crystal, space group, method, remark, relative energy E_rel (reference: C222 ordering) [meV/atom]
Mg₂CdHg₂Te₅, C222₁, optB88-vdW, doubtful: it includes the strain energy of another functional's geometry, -0.007
Mn₂Al₃Ga₃, Cmm2, LDA, doubtful: it includes the strain energy of another functional's geometry, 5.238